Au6 In2 Si1 (space group No. 166)
functional: DFT-r2SCAN
optical dielectric constant (real part, 633 nm): -20
ε″(633 nm): 21

BaTl2 (space group P63/mmc)
functional: DFT-r2SCAN
spectral width of the hyperbolic regime: 0.00 eV
mean interband ε″ (800–2500 nm): 34

Ge1 La1 N1 Rh1 (space group No. 129)
functional: DFT-r2SCAN
E$_{form}$: -1.11 eV atom⁻¹

Hf1 Nb8 (space group No. 12)
functional: DFT-r2SCAN
bulk modulus B: 163 GPa

Cu1 Sc1 Si1 (space group No. 62)
functional: DFT-r2SCAN
optical dielectric constant (real part, 633 nm): 3.6
ε″(633 nm): 20

C1 Cr1 Ga1 Mn1 (space group No. 164)
functional: DFT-r2SCAN
n(Ga 4p) per atom summed over filled states: 2.3
centroid of the occupied Ga 4p PDOS (E$_F$ = 0): -3.93 eV
n(C 2p) per atom summed over filled states: 3.3
centroid of the occupied C 2p PDOS (E$_F$ = 0): -4.84 eV

Ir1 Te2 (space group No. 12)
functional: DFT-r2SCAN
C46: 3.4 GPa

Cs1 F5 O1 Ti1 Zn1 (space group No. 74)
functional: r2SCAN shifted to the HSE06 gap
n (E ∥ a, λ = 589 nm): 1.88
RI at 589 nm (along b): 1.59
refractive index along the c axis at 589 nm: 1.60